Simulation summary

Formula, Symmetry, Functional, Result
francium ytterbium telluride (FrYbTe2), R-3m, r2SCAN+rVV10, nearest neighbours (Yb–Te) 3.08 Å; nearest neighbours (Fr–Te) 3.85 Å
lanthanum copper silicide (La2Cu6Si3), P-62m, r2SCAN meta-GGA, nearest neighbours (Cu–Si) 2.35 Å; nearest neighbours (La–Cu) 3.08 Å
sodium thallium thorium telluride (NaTl3Th2Te6), C2/m, r2SCAN+rVV10, nearest neighbours (Th–Te) 3.12 Å; nearest neighbours (Na–Te) 3.23 Å; nearest neighbours (Tl–Te) 3.39 Å
Y2AsS, R-3m, r2SCAN meta-GGA, nearest neighbours (Y–As) 2.84 Å; nearest neighbours (Y–S) 2.84 Å
PaSe2I2, C2/m, r2SCAN+rVV10, nearest neighbours (Se–Se) 2.35 Å; nearest neighbours (Pa–Se) 2.90 Å; nearest neighbours (Pa–I) 3.13 Å
BaCa intermetallic, P4/nmm, r2SCAN meta-GGA, nearest neighbours (Ca–Ca) 3.81 Å; nearest neighbours (Ba–Ca) 4.17 Å
HfZrZn17 intermetallic, R3m, r2SCAN meta-GGA, nearest neighbours (Zn–Zn) 2.45 Å; nearest neighbours (Hf–Zn) 2.96 Å; nearest neighbours (Zr–Zn) 2.98 Å
chromium rhodium telluride (Cr3RhTe8), R-3m, r2SCAN+rVV10, nearest neighbours (Rh–Te) 2.67 Å; nearest neighbours (Cr–Te) 2.69 Å
NaTbSeS, R3m, r2SCAN meta-GGA, nearest neighbours (Tb–S) 2.77 Å; nearest neighbours (Tb–Se) 2.87 Å; nearest neighbours (Na–S) 2.96 Å
cesium plutonium chloride (CsPu2Cl7), Cmmm, r2SCAN+rVV10, nearest neighbours (Pu–Cl) 2.71 Å; nearest neighbours (Cs–Cl) 3.70 Å
barium copper silicide (Ba3Cu4Si2), C2/m, r2SCAN meta-GGA, nearest neighbours (Cu–Si) 2.35 Å; nearest neighbours (Ba–Cu) 3.20 Å
cesium strontium bromide (Cs6SrBr8), R-3, r2SCAN+rVV10, nearest neighbours (Sr–Br) 3.05 Å; nearest neighbours (Cs–Br) 3.59 Å
thorium uranium oxide (ThU4O10), C2, r2SCAN+U, nearest neighbours (U–O) 2.30 Å; nearest neighbours (Th–O) 2.40 Å
Rb2PtS2, Cmc21, r2SCAN+rVV10, nearest neighbours (Pt–S) 2.37 Å; nearest neighbours (Rb–S) 3.24 Å
uranium hafnium zirconium nitride (U3HfZr2N6), C2/m, r2SCAN meta-GGA, nearest neighbours (Hf–N) 2.25 Å; nearest neighbours (Zr–N) 2.29 Å; nearest neighbours (U–N) 2.46 Å
Cs3Sr2CaCl9, P-3m1, r2SCAN+rVV10, nearest neighbours (Ca–Cl) 2.68 Å; nearest neighbours (Sr–Cl) 2.81 Å; nearest neighbours (Cs–Cl) 3.90 Å